{"compound": "amorphous InGaZnO_x (In/Ga/Zn molar ratio 2/3/1)", "system": "Zn atom (bonded to 5 O at 1.93 to 2.20 Å), melt-quench model no. 5, without defects", "method": "LAK on r²SCAN geometries", "remark": "such values missed their lab check; a learned potential made the glass", "C_Q(⁶⁷Zn) [MHz]": -21.7}
{"compound": "amorphous InGaZnO_x (In/Ga/Zn molar ratio 3/1/2)", "system": "In atom (bonded to 6 O; 3.68 Å from the defect) at interstitial H (charge -1; as a hydroxyl; nearest metals Ga at 2.3 Å, Zn at 2.6 Å, In at 2.7 Å, Ga at 2.8 Å and In at 2.8 Å)", "method": "r2SCAN", "remark": "such values missed their lab check, which had only other elements; a learned potential made the glass; it may ionize in a larger cell; metals trap two of the electrons, and in HSE06 such forms are almost never as stable as charge +1; the sign means little, as η is near 1", "¹¹⁵In C_Q [MHz]": -175, "quadrupolar asymmetry parameter ηQ": 1}
{"compound": "diamond-cubic Ge", "space_group": "Fd-3m", "system": "vacancy of Ge next to interstitial O, net spin 0 μB at charge 0 and 1 μB at charge -1", "method": "r2SCAN", "remark": "depends on the cell's size", "mass-weighted structural difference ΔQ = (Σ mi ΔR_i²)^½ between charge states 0 and -1 [amu^½ Å]": 2.12, "largest single-atom relaxation between charge states 0 and -1 [Å]": 0.09}
{"compound": "Cl/Mo(110) at a coverage of 7.2 atoms/nm²", "system": "recoil ejection of MoCl2 from the surface, MoCl2 kicked as a unit along the outward surface normal, shared ligands included, bound by 10 Mo-Mo and 4 Cl-Mo bonds, Mo 1.90 Å below the topmost atom, 0.84 nm² supercell, T = 0 K, one 9.827 eV recoil trajectory", "method": "r²SCAN molecular dynamics", "max. displacement in the slab as the MoCl2 group gets clear [Å]": 0.25}
{"compound": "the reaction HfF4(g) + 1/2 H2(g) + NH3(g) → HfN(s) + 4 HF(g)", "method": "rev-vdW-DF2", "remark": "this method missed its lab check, putting depositions too far uphill", "reaction energy (electronic) [eV]": 3.54, "reaction free energy ΔG(T = 200 °C, pi = 1 bar for each gas) [eV]": 2.70, "reaction free energy ΔG(T = 300 °C, pi = 1 bar for each gas) [eV]": 2.53, "reaction free energy ΔG(T = 400 °C, pi = 1 bar for each gas) [eV]": 2.36}
{"compound": "gas-phase transfer of the allyl ligand from CpMo(CO)2(allyl) to SiH2Cl2, yielding CpMo(CO)2H and SiHCl2CH2CHCH2", "method": "PBE0-D3(BJ)//ωB97X-D3(BJ)", "remark": "not checked against measurements; the saddle lies below the separated products; part of the path wasn't followed, so the barrier may be higher", "enthalpy of activation at 298 K (singlet pathway, from separated reactants) [kJ mol⁻¹]": 133.0}
{"compound": "gaseous NbCl5(NCMe)", "system": "name: (acetonitrile)pentachloroniobium", "method": "PBE0-D3(BJ)//ωB97X-D3(BJ)", "remark": "not checked against measurements", "vertical IP [eV]": 9.81, "IE_ad [eV]": 9.16, "VEA [eV]": 2.25, "vertical detachment energy (VDE) of the anion as a loosely bound fragment complex [eV]": 3.75}
{"compound": "HfO2", "space_group": "Pca21", "system": "Y_Hf-F_O complex, charge -1, spin 1/2, on the O site with 3 Hf at a mean 2.10 Å, about C1 symmetry, nucleus: Hf with 7 O at 2.04 to 2.27 Å, 5.75 Å from the atom with the most spin", "method": "PBEsol on HSE06 geometries", "remark": "hardly checked against measurements for such a metal; this charge is never the stable one; the electron may be partly the host's own; the orbital term is left out, and may be large; the isotropic part lacks core polarization", "A_iso(¹⁷⁷Hf) [MHz]": 15.7, "dipolar ¹⁷⁷Hf hyperfine coupling constant T (A∥ = a_iso + 2T) [MHz]": 0.43}
{"compound": "ordered In0.5Ga0.5As", "system": "recoiling As atom, CuAu-ordered zinc blende lattice, site with 2 Ga and 2 In neighbours, 144-atom simulation cell at 0 K, 11.9 eV recoil launched about 3° from [-1-1-1] and 2° from the nearest bond direction, its line passing 0.1 Å from the In atom 2.6 Å in front, single trajectory", "method": "r²SCAN molecular dynamics", "PKA displacement at t = 62.01 fs [Å]": 0.28, "PKA displacement at t = 91.34 fs [Å]": 0.34, "PKA displacement at t = 134.36 fs [Å]": 0.85, "PKA displacement at t = 201.86 fs [Å]": 1.22, "PKA displacement at t = 306.86 fs [Å]": 0.59, "PKA displacement at t = 451.32 fs [Å]": 1.02}
{"compound": "thermal ALD of NiSi on Ni/Si-terminated NiSi(010) (axes b < a < c) from Ni(EtCp)2, then Si3H8", "system": "doses: 10 Pa for 2 s then 100 Pa for 10 s, with 5 s purges", "method": "a mean-field microkinetic model on rev-vdW-DF2 (worse than guessing on published processes)", "remark": "this model missed its lab check; growth from the precursor alone may be false; the model has no sink for the precursor's carbon, so any that stays limits growth; no growth of NiSi, with solid C favoured; that may be false, as this functional puts deposition too far uphill; the cycles swing, perhaps falsely, and their mean is taken", "net Ni GPC at 400 °C [atoms/nm²]": 0.060, "net Si GPC at 400 °C [atoms/nm²]": 0.12}
{"compound": "aqueous cleavage of the Ti-N bond of Ti(OH)3-NHTi(OH)3 (a cluster model of the oxidised surface of a nitride of Ti) by two HF", "system": "microsolvated by 3 additional H2O, c(preassociated etchant) = 1 mol/L, entering ligand first adds to the metal center", "method": "r²SCAN-D4/SMD//B3LYP-D4", "remark": "this method missed its lab check; includes the metal's uptake of water; the metal may hold too few waters; forms with a further bridge, which can be much lower, were left out", "free energy of the product complex with respect to the isolated reactants at 25 °C [kJ mol⁻¹]": -174.8}
{"compound": "Y/W-codoped HfO2 in the antipolar Pbca phase, 6.25 cation% Y and 3.12 cation% W", "system": "fully relaxed, single Hf29Y2WO64 SQS", "method": "LDA", "remark": "not checked against measurements", "minimum pseudocubic lattice parameter [Å]": 4.963, "bpc (apc ≤ bpc ≤ cpc) [Å]": 5.015, "longest pseudocubic axis [Å]": 5.185}